First-principles data

When chromium diffusing by the vacancy mechanism in CNTi2 (I41/amd, No. 141) (ordered-alloy cell, substitutional defect at Ti as a complex with a Ti monovacancy) is calculated with optB86b-vdW on r2SCAN geometries, the μ(Cr) at the transition state is 0.63 Bohr magnetons.
When Cr migration by the vacancy mechanism in RuAl (Pm-3m) (on Al's site, paired with a vacancy of Al) is calculated with PBEsol on r2SCAN geometries, the μ(Cr) at the transition state is 0 Bohr magnetons.